{"compound": "CrMoF6", "space_group": "P21/c", "method": "r2SCAN+U", "maximal altermagnetic spin-splitting energy [eV]": 0.06, "average altermagnetic (AM) splitting of opposite-spin bands [eV]": 0.014, "energy by which the lowest altermagnetic ordering is favored over its best non-AM competitor [meV per magnetic atom]": 1.0}
{"compound": "Na2ZnCoO4", "space_group": "Pc", "method": "r2SCAN meta-GGA", "maximal altermagnetic spin-splitting energy [eV]": 0.11, "average altermagnetic (AM) splitting of opposite-spin bands [eV]": 0.019, "energy by which the lowest altermagnetic ordering is favored over its best non-AM competitor [meV per magnetic atom]": 6.2}
{"compound": "CrF3", "space_group": "P42/mnm", "method": "r2SCAN+U", "maximal altermagnetic spin-splitting energy [eV]": 0.12, "average altermagnetic (AM) splitting of opposite-spin bands [eV]": 0.016, "energy by which the lowest altermagnetic ordering is favored over its best non-AM competitor [meV per magnetic atom]": 3.9}
{"compound": "LiCuMnSe2", "space_group": "I-4", "method": "r2SCAN meta-GGA", "maximal altermagnetic spin-splitting energy [eV]": 0.36, "average altermagnetic (AM) splitting of opposite-spin bands [eV]": 0.085, "energy by which the lowest altermagnetic ordering is favored over its best non-AM competitor [meV per magnetic atom]": 3.1}
{"compound": "La2Co2O5", "space_group": "I-42m", "method": "r2SCAN meta-GGA", "maximal altermagnetic spin-splitting energy [eV]": 0.37, "average altermagnetic (AM) splitting of opposite-spin bands [eV]": 0.059, "energy by which the lowest altermagnetic ordering is favored over its best non-AM competitor [meV per magnetic atom]": 16.1}
{"compound": "Li2MnOSe", "space_group": "I4/mmm", "method": "r2SCAN meta-GGA", "maximal altermagnetic spin-splitting energy [eV]": 0.65, "energy by which the lowest altermagnetic ordering is favored over its best non-AM competitor [meV per magnetic atom]": 4.9}
{"compound": "Cu3PdO4", "space_group": "P2/c", "method": "r2SCAN meta-GGA", "maximal altermagnetic spin-splitting energy [eV]": 0.30, "average altermagnetic (AM) splitting of opposite-spin bands [eV]": 0.059, "energy by which the lowest altermagnetic ordering is favored over its best non-AM competitor [meV per magnetic atom]": 5.8}
{"compound": "ZnCoO2", "space_group": "Pna21", "method": "r2SCAN+U", "maximal altermagnetic spin-splitting energy [eV]": 0.03, "average altermagnetic (AM) splitting of opposite-spin bands [eV]": 0.007, "energy by which the lowest altermagnetic ordering is favored over its best non-AM competitor [meV per magnetic atom]": 2.4}
{"compound": "MnSnO3", "space_group": "R3c", "method": "r2SCAN+rVV10", "maximal altermagnetic spin-splitting energy [eV]": 0.11, "energy by which the lowest altermagnetic ordering is favored over its best non-AM competitor [meV per magnetic atom]": 8.2}
{"compound": "NiOsO3(OH)", "space_group": "P21", "method": "r2SCAN+U", "maximal altermagnetic spin-splitting energy [eV]": 0.33, "average altermagnetic (AM) splitting of opposite-spin bands [eV]": 0.051, "energy by which the lowest altermagnetic ordering is favored over its best non-AM competitor [meV per magnetic atom]": 13.8}
{"compound": "Rh2O3(II)-type Fe2O3", "space_group": "Pbcn", "method": "r2SCAN+U+rVV10", "maximal altermagnetic spin-splitting energy [eV]": 0.27, "average altermagnetic (AM) splitting of opposite-spin bands [eV]": 0.044, "energy by which the lowest altermagnetic ordering is favored over its best non-AM competitor [meV per magnetic atom]": 43.7}
{"compound": "FeTaO4", "space_group": "I41md", "method": "r2SCAN+U", "maximal altermagnetic spin-splitting energy [eV]": 0.60, "average altermagnetic (AM) splitting of opposite-spin bands [eV]": 0.107}
{"compound": "CoF3", "space_group": "C2/c", "method": "r2SCAN+U", "maximal altermagnetic spin-splitting energy [eV]": 0.26, "average altermagnetic (AM) splitting of opposite-spin bands [eV]": 0.056, "energy by which the lowest altermagnetic ordering is favored over its best non-AM competitor [meV per magnetic atom]": 29.5}
{"compound": "KCuMnO3", "space_group": "C2/c", "method": "r2SCAN meta-GGA", "maximal altermagnetic spin-splitting energy [eV]": 0.67, "average altermagnetic (AM) splitting of opposite-spin bands [eV]": 0.169, "energy by which the lowest altermagnetic ordering is favored over its best non-AM competitor [meV per magnetic atom]": 40.2}
{"compound": "Ni(OH)F", "space_group": "Pmn21", "method": "r2SCAN+U", "maximal altermagnetic spin-splitting energy [eV]": 0.22, "average altermagnetic (AM) splitting of opposite-spin bands [eV]": 0.033, "energy by which the lowest altermagnetic ordering is favored over its best non-AM competitor [meV per magnetic atom]": 7.8}
{"compound": "RbAgCuF6", "space_group": "C2/c", "method": "r2SCAN meta-GGA", "maximal altermagnetic spin-splitting energy [eV]": 0.13, "average altermagnetic (AM) splitting of opposite-spin bands [eV]": 0.031, "energy by which the lowest altermagnetic ordering is favored over its best non-AM competitor [meV per magnetic atom]": 10.5}
{"compound": "Li4RhO4", "space_group": "P42/mcm", "method": "r2SCAN meta-GGA", "maximal altermagnetic spin-splitting energy [eV]": 0.18, "average altermagnetic (AM) splitting of opposite-spin bands [eV]": 0.034, "energy by which the lowest altermagnetic ordering is favored over its best non-AM competitor [meV per magnetic atom]": 0.0}
{"compound": "AgVF7", "space_group": "Imma", "method": "r2SCAN+U", "maximal altermagnetic spin-splitting energy [eV]": 0.19, "average altermagnetic (AM) splitting of opposite-spin bands [eV]": 0.031, "energy by which the lowest altermagnetic ordering is favored over its best non-AM competitor [meV per magnetic atom]": -0.4}
{"compound": "NaLu2RuO6", "space_group": "P21/c", "method": "r2SCAN meta-GGA", "maximal altermagnetic spin-splitting energy [eV]": 0.13, "average altermagnetic (AM) splitting of opposite-spin bands [eV]": 0.026, "energy by which the lowest altermagnetic ordering is favored over its best non-AM competitor [meV per magnetic atom]": 0.8}
{"compound": "FeSI", "space_group": "I212121", "method": "r2SCAN meta-GGA", "maximal altermagnetic spin-splitting energy [eV]": 0.79, "average altermagnetic (AM) splitting of opposite-spin bands [eV]": 0.124, "energy by which the lowest altermagnetic ordering is favored over its best non-AM competitor [meV per magnetic atom]": 33.0}
{"compound": "MnFeSiN3", "space_group": "C2", "method": "r2SCAN meta-GGA", "maximal altermagnetic spin-splitting energy [eV]": 0.29, "average altermagnetic (AM) splitting of opposite-spin bands [eV]": 0.064, "energy by which the lowest altermagnetic ordering is favored over its best non-AM competitor [meV per magnetic atom]": 0.0}
{"compound": "CsPd2F5", "space_group": "Imma", "method": "r2SCAN meta-GGA", "maximal altermagnetic spin-splitting energy [eV]": 0.33, "average altermagnetic (AM) splitting of opposite-spin bands [eV]": 0.048, "energy by which the lowest altermagnetic ordering is favored over its best non-AM competitor [meV per magnetic atom]": 3.3}
{"compound": "K2CuNiCl6", "space_group": "P21/c", "method": "r2SCAN+rVV10", "maximal altermagnetic spin-splitting energy [eV]": 0.38, "average altermagnetic (AM) splitting of opposite-spin bands [eV]": 0.031, "energy by which the lowest altermagnetic ordering is favored over its best non-AM competitor [meV per magnetic atom]": 41.2}
{"compound": "MgSc2Cl6", "space_group": "Fdd2", "method": "r2SCAN meta-GGA", "maximal altermagnetic spin-splitting energy [eV]": 0.25, "average altermagnetic (AM) splitting of opposite-spin bands [eV]": 0.089, "energy by which the lowest altermagnetic ordering is favored over its best non-AM competitor [meV per magnetic atom]": 1.9}
{"compound": "CuFeO(PO4)", "space_group": "C2/c", "method": "r2SCAN meta-GGA", "maximal altermagnetic spin-splitting energy [eV]": 0.33, "average altermagnetic (AM) splitting of opposite-spin bands [eV]": 0.067, "energy by which the lowest altermagnetic ordering is favored over its best non-AM competitor [meV per magnetic atom]": 22.5}
{"compound": "RuOF3", "space_group": "Cc", "method": "r2SCAN meta-GGA", "maximal altermagnetic spin-splitting energy [eV]": 0.37, "average altermagnetic (AM) splitting of opposite-spin bands [eV]": 0.061, "energy by which the lowest altermagnetic ordering is favored over its best non-AM competitor [meV per magnetic atom]": 3.0}
{"compound": "chalcopyrite MnGeP2", "method": "r2SCAN+rVV10", "maximal altermagnetic spin-splitting energy [eV]": 0.34, "average altermagnetic (AM) splitting of opposite-spin bands [eV]": 0.044, "energy by which the lowest altermagnetic ordering is favored over its best non-AM competitor [meV per magnetic atom]": 83.4}
{"compound": "CoGeO2(OH)2", "space_group": "Fdd2", "method": "r2SCAN+U", "maximal altermagnetic spin-splitting energy [eV]": 0.34, "average altermagnetic (AM) splitting of opposite-spin bands [eV]": 0.063, "energy by which the lowest altermagnetic ordering is favored over its best non-AM competitor [meV per magnetic atom]": 0.0}
{"compound": "GaMoF4", "space_group": "I41md", "method": "r2SCAN+U", "maximal altermagnetic spin-splitting energy [eV]": 0.23, "average altermagnetic (AM) splitting of opposite-spin bands [eV]": 0.071, "energy by which the lowest altermagnetic ordering is favored over its best non-AM competitor [meV per magnetic atom]": 11.4}
{"compound": "CoMnF6", "space_group": "C2/c", "method": "r2SCAN+U", "maximal altermagnetic spin-splitting energy [eV]": 0.45, "average altermagnetic (AM) splitting of opposite-spin bands [eV]": 0.145, "energy by which the lowest altermagnetic ordering is favored over its best non-AM competitor [meV per magnetic atom]": 7.8}
{"compound": "AgMoF4", "space_group": "I41md", "method": "r2SCAN+U", "maximal altermagnetic spin-splitting energy [eV]": 0.21, "average altermagnetic (AM) splitting of opposite-spin bands [eV]": 0.035, "energy by which the lowest altermagnetic ordering is favored over its best non-AM competitor [meV per magnetic atom]": 5.5}
{"compound": "CuFeVS4", "space_group": "P-42c", "method": "r2SCAN meta-GGA", "maximal altermagnetic spin-splitting energy [eV]": 0.38, "average altermagnetic (AM) splitting of opposite-spin bands [eV]": 0.096, "energy by which the lowest altermagnetic ordering is favored over its best non-AM competitor [meV per magnetic atom]": 12.0}